Relaxed structures from a DFT study of interstitial Ni at the perfect basal screw dislocation in GaN (P63mc)

They can include metastable forms and reference structures, such as a clean host or a free molecule. Learned potentials proposed many of the starting structures, and made any amorphous part.

The defect in the dipole's cell (Ga288N288Ni), relaxed in r2SCAN:
577
Lattice="16.6421 -15.5336 1.5917 16.5744 15.5336 -1.592 0 0 12.7345" pbc="T T T"
N 23.267 7.454 -0.677
Ga 10.368 8.075 -0.627
N 12.209 7.443 -0.472
Ga 21.43 8.099 -0.511
N 21.436 10.05 -0.487
Ga 12.214 10.664 -0.48
N 21.421 4.889 -0.41
Ga 12.219 5.495 -0.418
N 17.739 7.459 -0.405
Ga 15.899 8.091 -0.396
N 15.904 10.04 -0.394
Ga 17.741 10.682 -0.388
Ga 21.385 2.945 -0.267
N 15.904 4.864 -0.317
Ga 17.738 5.51 -0.328
N 17.74 12.632 -0.309
Ga 15.903 13.267 -0.28
N 12.203 2.261 -0.189
Ga 15.889 2.915 -0.155
N 17.723 2.277 -0.15
N 15.916 -0.318 0.124
Ga 17.742 0.329 0.089
Ga 23.11 0.408 0.09
N 21.339 -0.306 0.174
Ga 12.237 0.317 0.176
N 3.863 2.276 0.218
Ga 29.736 2.919 0.242
N 17.764 -2.902 0.301
Ga 15.925 -2.267 0.287
N 12.243 -2.918 0.387
Ga 21.445 -2.256 0.38
N 10.429 -0.324 0.378
Ga 10.412 -2.267 0.536
Ga 25.877 0.489 0.482
Ga 23.303 -4.856 0.634
N 23.281 -2.898 0.601
N 25.994 2.398 0.566
Ga 7.609 2.903 0.562
N 7.612 4.852 0.608
N 10.403 -5.498 0.664
Ga 26.05 5.491 0.667
N 27.02 -5.511 0.942
Ga 6.701 -4.845 0.947
N 9.43 7.44 0.949
Ga 24.202 8.09 0.896
N 6.692 -2.891 0.972
N 24.202 4.904 1.001
Ga 9.442 5.488 0.962
Ga 27.037 -2.263 1.082
Ga 24.173 2.973 1.082
N 20.502 7.469 1.097
Ga 13.137 8.084 1.126
N 13.145 10.032 1.116
Ga 20.505 10.684 1.121
N 28.864 -2.919 1.227
Ga 4.857 -2.268 1.184
N 9.392 2.247 1.241
N 13.146 4.858 1.197
Ga 20.498 5.523 1.187
N 14.977 7.452 1.195
Ga 18.661 8.098 1.181
N 18.666 10.048 1.194
Ga 14.981 10.674 1.201
Ga 6.647 0.352 1.325
N 18.662 4.879 1.27
Ga 14.981 5.503 1.262
N 14.988 12.623 1.297
Ga 18.663 13.27 1.291
N 4.842 -0.318 1.402
N 20.469 2.295 1.375
Ga 13.133 2.911 1.393
Ga 18.639 2.93 1.421
N 32.547 -0.315 1.484
Ga 1.158 0.331 1.498
Ga 28.928 0.342 1.514
N 14.966 2.271 1.452
N 27.164 -0.342 1.56
N 18.656 -0.311 1.714
Ga 14.992 0.322 1.699
Ga 20.467 0.358 1.721
N 14.997 -13.261 1.756
Ga 18.683 -12.61 1.768
N 13.17 -0.323 1.783
N 28.828 2.288 1.848
Ga 4.796 2.927 1.847
N 18.698 -10.66 1.922
Ga 15.012 -10.028 1.94
N 15.004 -2.909 1.895
Ga 18.683 -2.263 1.886
N 24.392 -0.26 1.887
N 13.175 -10.668 2.02
Ga 20.535 -10.019 2.001
N 15.007 -8.079 2.001
Ga 18.694 -7.436 2.006
N 18.696 -5.486 1.988
Ga 15.007 -4.858 1.991
Ga 20.535 -4.848 2.05
N 20.521 -2.895 1.976
Ga 13.167 -2.272 1.952
Ga 9.444 0.319 1.96
N 6.592 2.244 2.028
N 20.534 -8.071 2.088
Ga 13.167 -7.446 2.072
N 13.17 -5.498 2.08
Ga 27.018 2.976 2.095
N 24.245 -5.494 2.246
N 9.462 -2.904 2.169
Ga 24.273 -2.245 2.168
N 27 4.9 2.246
Ga 6.663 5.489 2.188
N 9.465 -8.087 2.257
Ga 24.236 -7.45 2.29
Ga 9.472 -4.854 2.268
N 7.634 -5.488 2.518
Ga 26.083 -4.861 2.514
N 23.267 7.468 2.516
N 26.075 -2.908 2.622
Ga 7.641 -2.254 2.553
N 10.388 4.849 2.594
Ga 23.266 5.522 2.606
Ga 10.367 8.081 2.553
N 12.208 7.449 2.71
Ga 21.428 8.104 2.675
N 21.435 10.053 2.697
Ga 12.219 10.66 2.703
N 3.925 -2.898 2.776
Ga 29.796 -2.269 2.848
N 7.688 -0.31 2.765
N 23.214 2.282 2.755
Ga 10.376 2.907 2.83
N 21.429 4.891 2.779
Ga 12.218 5.499 2.764
N 17.739 7.461 2.779
Ga 15.899 8.091 2.788
N 15.905 10.04 2.79
Ga 17.743 10.681 2.796
Ga 21.399 2.945 2.927
N 15.903 4.866 2.867
Ga 17.738 5.512 2.857
N 17.745 12.631 2.876
Ga 15.908 13.265 2.907
Ga 3.908 0.341 3.042
N 12.201 2.262 2.994
N 17.719 2.279 3.033
Ga 15.887 2.918 3.029
N 2.086 -0.314 3.064
N 29.846 -0.322 3.073
Ga 26.146 0.341 3.127
Ga 31.654 0.327 3.112
N 17.762 -13.257 3.338
N 15.914 -0.318 3.309
N 21.473 -0.306 3.319
Ga 17.737 0.332 3.277
Ga 23.275 0.382 3.325
Ga 15.93 -12.615 3.357
Ga 12.234 0.317 3.358
N 3.865 2.276 3.4
Ga 29.771 2.925 3.438
N 15.938 -10.665 3.518
Ga 17.775 -10.023 3.518
N 17.761 -2.903 3.484
Ga 15.923 -2.268 3.471
N 21.463 -10.657 3.593
Ga 12.263 -10.015 3.64
N 17.771 -8.074 3.592
Ga 15.931 -7.44 3.59
N 15.932 -5.492 3.584
Ga 17.77 -4.852 3.57
N 12.243 -2.918 3.57
Ga 21.466 -2.263 3.557
N 10.426 -0.324 3.561
N 12.243 -8.071 3.678
Ga 21.467 -7.438 3.691
N 21.473 -5.483 3.657
Ga 12.243 -4.864 3.678
Ga 10.412 -2.267 3.719
N 26.022 2.259 3.658
Ga 7.609 2.901 3.744
Ga 10.399 -7.445 3.832
N 10.403 -5.494 3.848
Ga 23.312 -4.837 3.807
N 23.308 -2.87 3.753
N 7.612 4.85 3.789
N 23.301 -8.091 3.859
Ga 26.05 5.518 3.865
N 27.018 -5.5 4.119
Ga 6.701 -4.842 4.131
Ga 9.441 5.488 4.144
N 9.429 7.44 4.129
Ga 24.2 8.104 4.086
N 6.692 -2.889 4.156
N 24.22 4.868 4.182
Ga 27.047 -2.292 4.269
Ga 24.212 2.921 4.253
N 20.5 7.468 4.281
Ga 13.136 8.083 4.31
N 13.145 10.031 4.301
Ga 20.506 10.685 4.307
N 28.874 -2.927 4.408
Ga 4.857 -2.268 4.369
N 9.391 2.246 4.424
N 13.145 4.858 4.378
Ga 14.979 5.503 4.445
Ga 20.497 5.522 4.371
N 14.977 7.452 4.379
Ga 18.66 8.099 4.365
N 18.667 10.048 4.379
Ga 14.982 10.672 4.385
Ga 6.647 0.352 4.508
N 20.47 2.279 4.546
N 18.663 4.875 4.453
N 14.988 12.621 4.481
Ga 18.666 13.269 4.476
N 27.125 -0.36 4.576
N 4.842 -0.317 4.586
N 14.962 2.271 4.633
Ga 13.13 2.912 4.575
Ga 18.642 2.924 4.601
N 32.568 -0.32 4.681
Ga 1.171 0.33 4.689
Ga 28.916 0.321 4.681
N 15.023 -13.258 4.945
N 18.687 -0.313 4.876
Ga 14.984 0.322 4.88
Ga 20.515 0.339 4.869
Ga 18.685 -12.61 4.95
N 13.165 -0.324 4.965
N 28.832 2.27 5.019
Ga 4.796 2.925 5.03
N 18.698 -10.66 5.104
Ga 15.023 -10.025 5.127
N 15.002 -2.91 5.078
N 20.528 -2.899 5.147
Ga 13.165 -2.272 5.135
Ga 18.689 -2.266 5.062
N 24.338 -0.295 5.089
Ga 9.444 0.319 5.144
N 13.188 -10.663 5.208
Ga 20.535 -10.02 5.182
N 15.01 -8.077 5.185
Ga 18.695 -7.438 5.188
N 18.697 -5.488 5.169
Ga 15.007 -4.858 5.175
Ga 20.538 -4.853 5.231
N 6.592 2.243 5.212
Ga 27.007 2.92 5.232
N 20.534 -8.072 5.267
Ga 13.171 -7.441 5.262
N 13.17 -5.495 5.266
N 9.462 -8.071 5.446
N 24.241 -5.495 5.422
N 9.463 -2.902 5.354
Ga 24.257 -2.252 5.362
N 26.998 4.861 5.411
Ga 6.662 5.483 5.37
Ga 24.234 -7.451 5.47
Ga 9.473 -4.85 5.452
N 7.634 -5.48 5.704
Ga 26.079 -4.867 5.697
Ga 7.641 -2.253 5.738
N 23.267 7.454 5.695
Ga 10.367 8.073 5.735
N 26.067 -2.918 5.795
N 10.387 4.847 5.776
Ga 23.269 5.502 5.783
N 7.688 -0.31 5.949
N 23.205 2.256 5.923
Ga 12.218 5.495 5.947
N 12.208 7.443 5.892
Ga 21.43 8.099 5.859
N 21.437 10.05 5.882
Ga 12.214 10.661 5.887
N 3.928 -2.898 5.961
Ga 29.796 -2.277 6.035
Ga 10.375 2.905 6.013
N 15.902 4.865 6.049
N 21.428 4.881 5.959
Ga 17.736 5.51 6.038
N 17.739 7.459 5.962
Ga 15.898 8.09 5.972
N 15.905 10.039 5.974
Ga 17.742 10.681 5.98
Ga 26.065 0.319 6.071
Ga 21.398 2.931 6.102
N 17.744 12.63 6.059
Ga 15.907 13.265 6.091
N 29.832 -0.33 6.242
Ga 3.913 0.341 6.229
N 12.201 2.261 6.178
N 17.716 2.275 6.209
Ga 15.885 2.916 6.209
N 2.093 -0.316 6.254
Ga 31.644 0.322 6.292
Ga 17.736 0.327 6.437
N 17.771 -13.257 6.525
Ga 15.943 -12.614 6.548
N 15.911 -0.319 6.481
N 21.439 -0.32 6.497
Ga 12.235 0.317 6.543
Ga 23.248 0.346 6.526
N 3.867 2.276 6.587
Ga 29.764 2.915 6.617
N 15.944 -10.665 6.705
Ga 17.779 -10.024 6.704
N 17.76 -2.907 6.659
Ga 15.923 -2.269 6.65
Ga 21.455 -2.275 6.74
N 10.427 -0.324 6.746
N 21.461 -10.66 6.775
Ga 12.259 -10.026 6.823
N 17.772 -8.075 6.775
Ga 15.933 -7.441 6.775
N 15.931 -5.493 6.768
N 21.466 -5.496 6.838
Ga 17.77 -4.856 6.751
N 12.243 -2.916 6.755
N 26.001 2.243 6.797
N 12.24 -8.078 6.862
Ga 21.464 -7.447 6.873
Ga 12.244 -4.861 6.863
N 23.291 -2.898 6.931
Ga 10.412 -2.267 6.904
Ga 7.609 2.901 6.929
N 23.299 -8.1 7.038
Ga 10.401 -7.438 7.02
N 10.405 -5.49 7.033
Ga 23.305 -4.855 6.989
N 7.611 4.85 6.975
Ga 26.047 5.505 7.033
N 27.019 -5.512 7.296
Ga 6.7 -4.84 7.317
N 6.692 -2.887 7.342
Ga 9.444 5.483 7.329
N 9.432 7.432 7.313
Ga 24.2 8.094 7.266
Ga 27.027 -2.284 7.431
Ga 24.205 2.906 7.412
N 24.217 4.858 7.36
N 20.5 7.465 7.463
Ga 13.137 8.077 7.492
Ga 18.66 8.097 7.548
N 13.145 10.022 7.479
Ga 20.505 10.683 7.49
N 28.861 -2.926 7.591
Ga 4.857 -2.268 7.554
N 27.071 -0.34 7.576
N 9.392 2.247 7.608
N 13.146 4.857 7.563
N 18.659 4.874 7.635
Ga 14.98 5.5 7.629
Ga 20.495 5.517 7.551
N 14.978 7.449 7.563
N 18.666 10.046 7.563
Ga 14.979 10.672 7.567
Ga 6.648 0.352 7.695
N 20.456 2.277 7.72
N 14.985 12.62 7.661
Ga 18.663 13.269 7.66
N 4.844 -0.318 7.773
Ga 28.873 0.308 7.837
N 14.965 2.269 7.817
Ga 13.132 2.91 7.76
Ga 18.633 2.924 7.779
N 32.564 -0.32 7.86
Ga 1.167 0.33 7.872
N 18.64 -0.322 8.045
Ga 20.454 0.334 8.023
N 15.02 -13.261 8.126
Ga 18.687 -12.611 8.139
N 13.169 -0.324 8.149
Ga 14.992 0.32 8.061
Ga 18.681 -2.271 8.242
N 24.271 -0.312 8.236
N 28.818 2.261 8.19
Ga 4.797 2.926 8.217
N 18.698 -10.662 8.291
Ga 15.022 -10.028 8.311
N 15.005 -2.91 8.261
N 20.513 -2.917 8.323
Ga 13.168 -2.272 8.319
Ga 9.445 0.319 8.329
N 13.187 -10.671 8.389
Ga 20.535 -10.025 8.367
N 15.01 -8.079 8.369
Ga 13.17 -7.444 8.445
Ga 18.693 -7.442 8.373
N 13.171 -5.497 8.449
N 18.69 -5.494 8.352
Ga 15.009 -4.859 8.359
Ga 20.531 -4.864 8.412
N 6.593 2.243 8.398
Ga 27.002 2.941 8.371
N 20.531 -8.079 8.45
N 9.463 -2.904 8.539
Ga 24.24 -2.273 8.539
N 9.462 -8.08 8.623
Ga 24.234 -7.471 8.649
N 24.24 -5.527 8.594
Ga 9.472 -4.853 8.638
N 27 4.874 8.58
Ga 6.663 5.484 8.558
N 7.633 -5.486 8.886
Ga 26.071 -4.884 8.868
Ga 7.642 -2.253 8.923
N 23.267 7.447 8.876
Ga 10.366 8.074 8.919
N 26.053 -2.944 8.95
N 10.388 4.847 8.962
Ga 23.268 5.492 8.962
Ga 21.431 8.096 9.041
N 3.925 -2.9 9.145
N 7.69 -0.31 9.134
Ga 26.057 0.372 9.065
N 23.181 2.252 9.09
N 21.421 4.88 9.14
Ga 12.219 5.495 9.132
N 12.208 7.444 9.078
N 17.738 7.458 9.146
N 21.437 10.047 9.064
Ga 12.221 10.644 9.07
Ga 29.789 -2.274 9.216
Ga 10.377 2.905 9.198
N 15.903 4.862 9.233
Ga 17.737 5.509 9.222
Ga 15.898 8.09 9.155
N 15.902 10.039 9.159
Ga 17.74 10.681 9.163
N 17.739 12.631 9.243
Ga 21.383 2.931 9.277
Ga 15.899 13.264 9.272
N 2.087 -0.316 9.439
N 29.82 -0.328 9.4
Ga 3.908 0.341 9.414
N 12.203 2.261 9.362
N 17.72 2.273 9.396
Ga 15.888 2.913 9.395
Ga 31.627 0.322 9.464
N 21.323 -0.336 9.632
Ga 17.737 0.324 9.627
Ga 23.124 0.332 9.628
N 17.765 -13.258 9.71
Ga 15.934 -12.617 9.734
N 15.912 -0.32 9.67
Ga 12.238 0.316 9.727
N 17.763 -2.906 9.848
Ga 15.925 -2.269 9.836
N 3.864 2.276 9.771
Ga 29.737 2.903 9.8
N 15.94 -10.667 9.891
Ga 17.776 -10.025 9.889
Ga 17.77 -4.856 9.936
N 12.244 -2.919 9.939
Ga 21.449 -2.28 9.912
N 10.429 -0.324 9.929
N 26.003 2.279 9.929
N 21.462 -10.659 9.962
Ga 12.26 -10.027 10.003
N 12.242 -8.079 10.044
N 17.771 -8.076 9.961
Ga 15.931 -7.443 9.961
N 15.931 -5.494 9.953
N 21.451 -5.511 10.023
Ga 12.243 -4.866 10.047
Ga 21.458 -7.456 10.059
N 23.268 -2.97 10.082
Ga 10.413 -2.267 10.087
Ga 7.61 2.902 10.114
N 23.3 -8.097 10.228
Ga 10.398 -7.452 10.203
N 10.403 -5.499 10.216
Ga 23.295 -4.896 10.156
N 7.612 4.851 10.16
Ga 26.045 5.477 10.221
Ga 24.202 8.089 10.446
N 27.014 -5.51 10.482
Ga 6.701 -4.844 10.5
N 6.692 -2.89 10.525
N 24.208 4.843 10.542
Ga 9.443 5.487 10.513
N 9.431 7.439 10.499
Ga 27.038 -2.338 10.581
N 27.153 -0.423 10.567
Ga 24.203 2.881 10.571
N 20.499 7.466 10.646
Ga 4.857 -2.268 10.737
N 13.147 4.856 10.747
Ga 20.494 5.519 10.733
N 14.978 7.449 10.747
Ga 13.137 8.078 10.68
Ga 18.66 8.098 10.731
N 13.144 10.023 10.673
N 18.666 10.047 10.745
Ga 20.505 10.683 10.672
N 28.88 -2.955 10.773
N 9.392 2.246 10.792
N 18.66 4.872 10.819
Ga 14.981 5.5 10.813
Ga 14.977 10.674 10.752
N 14.979 12.624 10.848
Ga 18.662 13.269 10.842
Ga 6.648 0.352 10.878
N 20.468 2.275 10.915
Ga 13.133 2.91 10.944
N 4.843 -0.318 10.955
N 32.545 -0.319 11.042
Ga 28.843 0.308 11.006
N 14.967 2.269 11.003
Ga 18.639 2.921 10.967
Ga 1.154 0.329 11.055
N 18.649 -0.318 11.247
Ni 25.481 -0.292 11.232
Ga 14.993 0.321 11.249
Ga 20.468 0.327 11.224
N 15.002 -13.262 11.31
Ga 18.683 -12.612 11.322
N 23.706 -0.466 11.311
N 13.171 -0.324 11.334
N 15.005 -2.91 11.447
Ga 18.684 -2.268 11.43
N 28.792 2.251 11.388
Ga 4.797 2.927 11.4
N 18.697 -10.662 11.475
Ga 15.012 -10.034 11.496
N 18.695 -5.488 11.539
Ga 15.007 -4.859 11.543
N 20.526 -2.901 11.521
Ga 13.168 -2.272 11.503
Ga 9.445 0.319 11.512
N 13.176 -10.68 11.573
Ga 20.534 -10.024 11.554
N 15.007 -8.083 11.553
N 20.531 -8.078 11.641
Ga 13.167 -7.449 11.63
Ga 18.694 -7.438 11.558
N 13.17 -5.5 11.634
Ga 20.537 -4.855 11.598
N 6.593 2.244 11.581
Ga 26.95 2.849 11.573
N 9.463 -2.905 11.721
Ga 24.18 -2.334 11.71
Ga 6.663 5.489 11.741
N 9.462 -8.098 11.808
Ga 24.234 -7.454 11.841
N 24.237 -5.499 11.795
Ga 9.472 -4.854 11.819
N 26.98 4.823 11.775
N 7.635 -5.49 12.068
Ga 26.084 -4.875 12.069
Ga 7.641 -2.254 12.105
N 10.387 4.848 12.146
Ga 23.266 5.503 12.138
N 26.076 -2.93 12.172
N 3.925 -2.9 12.327
N 7.69 -0.311 12.317
N 23.21 2.296 12.311
Ga 29.78 -2.278 12.393
Ga 10.376 2.906 12.381
N 2.085 -0.315 12.617
N 29.777 -0.324 12.597
Ga 3.907 0.341 12.594
Ga 31.609 0.322 12.647
N 17.759 -13.258 12.892
Ga 15.926 -12.618 12.913
N 15.937 -10.669 13.073
N 21.464 -10.657 13.147
Ga 17.773 -10.024 13.071
N 17.77 -8.075 13.144
Ga 15.931 -7.442 13.142
N 15.932 -5.492 13.136
Ga 17.771 -4.852 13.121
Ga 12.236 -10.045 13.185
N 12.234 -8.09 13.228
Ga 21.463 -7.443 13.243
N 21.464 -5.49 13.211
Ga 12.242 -4.864 13.229
N 23.301 -8.091 13.414
Ga 10.396 -7.45 13.382
